HISS gives technetium substituting for germanium (Tc_{Ge}) in rutile GeO2 (net spin 3 μB at charge 0 and 2 μB at charge -1) (remark: such barriers missed their lab check, and real ones can be far lower) a classical capture barrier from the configuration-coordinate curves (electron capture at charge 0) of 0.01 eV and a Marcus capture barrier (electron capture at charge 0) of 0.01 eV.
HISS gives Ti on Hf's site in HfZrO4 in Pc (net spin 1 μB at charge +1 and 0 μB at charge 0) (remark: the same atoms are lower as another defect; the carrier changes its orbital on the way; the host also self-traps holes; from an extrapolated curve; such barriers missed their lab check, and real ones can be far lower) a classical capture barrier from the configuration-coordinate curves (hole capture at charge 0) of 0.03 eV.
DD-r2SCAN predicts that Fe on Ga's site next to a vacancy of Ga in wurtzite GaN in P63mc (net spin 5 μB at charge -1 and 6 μB at charge -2) (remark: may be a broken-symmetry spin state; the spin is unsure; from an extrapolated curve; such barriers missed their lab check, and real ones can be far lower) has a classical capture barrier from the configuration-coordinate curves (hole capture at charge -2) of 1.47 eV.
HSE predicts that iridium substituting for silicon (Ir_{Si}) in zinc-blende Si0.5Ge0.5 in F-43m, No. 216 (an ordered alloy, net spin 1 μB at charge 0 and 0 μB at charge -1) (remark: the same atoms are lower as another defect; the spin is unsure; from an extrapolated curve; such barriers missed their lab check, and real ones can be far lower) has a classical capture barrier from the configuration-coordinate curves (electron capture at charge 0) of 0.02 eV and a classical capture barrier from the configuration-coordinate curves (hole capture at charge -1) of 0.69 eV.
r²SCAN predicts that an interstitial tungsten atom (W_{i}) in alpha-Al2O3 (net spin 1 μB at charge +1 and 0 μB at charge 0) (remark: the carrier changes its orbital on the way; such barriers missed their lab check, and real ones can be far lower) has a classical capture barrier from the configuration-coordinate curves (electron capture at charge +1) of 0.10 eV and a Marcus capture barrier (electron capture at charge +1) of 0.09 eV.
HISS gives nitrogen substituting for oxygen (N_{O}) in monoclinic ZrO2 in P21/c, No. 14 (on the O site with 3 Zr neighbours at a mean 2.09 Å, net spin 1 μB at charge +4 and 0 μB at charge +3, in a metastable form at charge +4) (remark: it has rearranged away from the named sites; one charge is never the lowest (negative U); the spin is unsure; such barriers missed their lab check, and real ones can be far lower) a classical capture barrier from the configuration-coordinate curves (electron capture at charge +4) of 1.69 eV and a Marcus capture barrier (electron capture at charge +4) of 1.29 eV.
DD-r2SCAN gives Na on In's site in zinc-blende InP in F-43m (net spin 1 μB at charge -1 and 0 μB at charge -2) (remark: from an extrapolated curve; such barriers missed their lab check, and real ones can be far lower) a classical capture barrier from the configuration-coordinate curves (electron capture at charge -1) of 0.33 eV, a Marcus capture barrier (electron capture at charge -1) of 0.38 eV, a classical capture barrier from the configuration-coordinate curves (hole capture at charge -2) of 0.13 eV and a Marcus capture barrier (hole capture at charge -2) of 0.08 eV.
r²SCAN gives a nitrogen-on-boron antisite (N_{B}) in cubic BN (net spin 1 μB at charge -1 and 0 μB at charge -2, in a metastable form at charge -2) (remark: such barriers missed their lab check, and real ones can be far lower) a classical capture barrier from the configuration-coordinate curves (electron capture at charge -1) of 0.10 eV and a Marcus capture barrier (electron capture at charge -1) of 0.10 eV.
HISS gives ruthenium substituting for silicon (Ru_{Si}) in 4H-SiC (on the hexagonal site of Si, net spin 0 μB at charge 0 and 1 μB at charge -1) (remark: such barriers missed their lab check, and real ones can be far lower) a classical capture barrier from the configuration-coordinate curves (electron capture at charge 0) of 0.10 eV and a Marcus capture barrier (electron capture at charge 0) of 0.09 eV.
HSE predicts that selenium substituting for oxygen (Se_{O}) in c-In2O3 (net spin 1 μB at charge +3 and 0 μB at charge +2, in a metastable form at charge +2) (remark: it has rearranged away from the named sites; one charge is never the lowest (negative U); the host also self-traps holes; such barriers missed their lab check, and real ones can be far lower) has a classical capture barrier from the configuration-coordinate curves (hole capture at charge +2) of 0.00 eV and a Marcus capture barrier (hole capture at charge +2) of 0.00 eV.
HISS gives interstitial Te in zinc-blende CdTe in F-43m (net spin 0 μB at charge +2 and 1 μB at charge +1) (remark: the same atoms are lower as another defect; one vibration describes it poorly; such barriers missed their lab check, and real ones can be far lower) a classical capture barrier from the configuration-coordinate curves (hole capture at charge +1) of 0.47 eV.
r²SCAN gives a tungsten–silicon defect pair (W_{Hf}–Si_{Hf}) in monoclinic HfO2 in P21/c, No. 14 (net spin 1 μB at charge +3 and 0 μB at charge +2) (remark: the same atoms are lower as another defect; one charge would lose its carrier to a band; the host also self-traps holes; from an extrapolated curve; such barriers missed their lab check, and real ones can be far lower) a classical capture barrier from the configuration-coordinate curves (hole capture at charge +2) of 0.49 eV and a Marcus capture barrier (hole capture at charge +2) of 0.49 eV.
DD-r2SCAN gives selenium substituting for oxygen (Se_{O}) in B4 ZnO (net spin 0 μB at charge +2 and 1 μB at charge +1) (remark: one vibration describes it poorly; such barriers missed their lab check, and real ones can be far lower) a classical capture barrier from the configuration-coordinate curves (hole capture at charge +1) of 0.63 eV.
r²SCAN gives a vacancy–germanium defect pair (V_{O}–Ge_{Si}) in α-quartz SiO2 in P3221, No. 154 (net spin 1 μB at charge +1 and 0 μB at charge 0, in a metastable form at charge +1) (remark: one charge is never the lowest (negative U); from an extrapolated curve; such barriers missed their lab check, and real ones can be far lower) a classical capture barrier from the configuration-coordinate curves (electron capture at charge +1) of 2.01 eV, a classical capture barrier from the configuration-coordinate curves (hole capture at charge 0) of 0.24 eV and a Marcus capture barrier (hole capture at charge 0) of 0.29 eV.
r²SCAN predicts that phosphorus substituting for oxygen (P_{O}) in beta-Ga2O3 in C2/m, No. 12 (on the O site with 4 Ga neighbours at a mean 2.01 Å, net spin 1 μB at charge +4 and 0 μB at charge +3) (remark: it has rearranged away from the named sites; one charge is never the lowest (negative U); the same atoms are lower as another defect; an unsure charge correction; one vibration describes it poorly; the host also self-traps holes; such barriers missed their lab check, and real ones can be far lower) has a classical capture barrier from the configuration-coordinate curves (hole capture at charge +3) of 0.07 eV and a Marcus capture barrier (hole capture at charge +3) of 0.09 eV.
DD-r2SCAN predicts that an aluminum-site vacancy (V_{Al}) in rhombohedral perovskite LaAlO3 (net spin 3 μB at charge +2 and 2 μB at charge +1) (remark: the same atoms are lower as another defect; the spin is unsure; from an extrapolated curve; such barriers missed their lab check, and real ones can be far lower) has a classical capture barrier from the configuration-coordinate curves (electron capture at charge +2) of 2.37 eV, a classical capture barrier from the configuration-coordinate curves (hole capture at charge +1) of 0.01 eV and a Marcus capture barrier (hole capture at charge +1) of 0.02 eV.
HSE predicts that cobalt substituting for hafnium (Co_{Hf}) in zircon-type HfSiO4 (net spin 5 μB at charge 0 and 4 μB at charge -1) (remark: such barriers missed their lab check, and real ones can be far lower) has a classical capture barrier from the configuration-coordinate curves (hole capture at charge -1) of 0.00 eV and a Marcus capture barrier (hole capture at charge -1) of 0.01 eV.
DD-r2SCAN gives strontium substituting for lanthanum (Sr_{La}) in hexagonal La2O3 (net spin 1 μB at charge 0 and 0 μB at charge -1) (remark: the same atoms are lower as another defect; the host also self-traps holes; from an extrapolated curve; such barriers missed their lab check, and real ones can be far lower) a classical capture barrier from the configuration-coordinate curves (hole capture at charge -1) of 0.00 eV and a Marcus capture barrier (hole capture at charge -1) of 0.00 eV.
HISS gives chromium substituting for titanium (Cr_{Ti}) in rutile TiO2 (net spin 0 μB at charge +2 and 1 μB at charge +1) (remark: a lower electronic state was found; depends on the cell's size; from an extrapolated curve; such barriers missed their lab check, and real ones can be far lower) a classical capture barrier from the configuration-coordinate curves (electron capture at charge +2) of 2.09 eV.
HSE predicts that a vacancy–beryllium defect pair (V_{Al}–Be_{Al}) in 2H-AlN (net spin 0 μB at charge -2 and 1 μB at charge -3) (remark: the spin is unsure; may be a broken-symmetry spin state; the pair isn't bound at some charges; the carrier's state changes on the way, so the curve is extrapolated; from an extrapolated curve; such barriers missed their lab check, and real ones can be far lower) has a classical capture barrier from the configuration-coordinate curves (electron capture at charge -2) of 1.20 eV.
DD-r2SCAN predicts that tungsten on a lattice site (W_{C}) in cubic diamond (C) (net spin 0 μB at charge -2 and 1 μB at charge -3) (remark: an unsure charge correction; such barriers missed their lab check, and real ones can be far lower) has a classical capture barrier from the configuration-coordinate curves (electron capture at charge -2) of 0.02 eV and a Marcus capture barrier (electron capture at charge -2) of 0.01 eV.
HSE gives a carbon–carbon defect pair (C_{Si}–C_{Si}) in beta-Si3N4 in P63/m, No. 176 (net spin 0 μB at charge -2 and 1 μB at charge -3, in a metastable form at charge -2) (remark: it has rearranged away from the named sites; one charge is never the lowest (negative U); the carrier changes its orbital on the way; one vibration describes it poorly; from an extrapolated curve; such barriers missed their lab check, and real ones can be far lower) a classical capture barrier from the configuration-coordinate curves (electron capture at charge -2) of 0.18 eV.
DD-r2SCAN predicts that O on N's site in Si2N2O in Cmc21 (net spin 0 μB at charge -1 and 1 μB at charge -2, in a metastable form at charge -2) (remark: one charge is never the lowest (negative U); the carrier changes its orbital on the way; such barriers missed their lab check, and real ones can be far lower) has a classical capture barrier from the configuration-coordinate curves (electron capture at charge -1) of 0.23 eV and a Marcus capture barrier (electron capture at charge -1) of 0.22 eV.
HISS predicts that zirconium substituting for yttrium (Zr_{Y}) in cubic Y2O3 in Ia-3, No. 206 (on the Y site with 6 O neighbours at a mean 2.28 Å, net spin 0 μB at charge +1 and 1 μB at charge 0, in a metastable form at charge +1) (remark: from an extrapolated curve; such barriers missed their lab check, and real ones can be far lower) has a classical capture barrier from the configuration-coordinate curves (electron capture at charge +1) of 0.05 eV and a Marcus capture barrier (electron capture at charge +1) of 0.05 eV.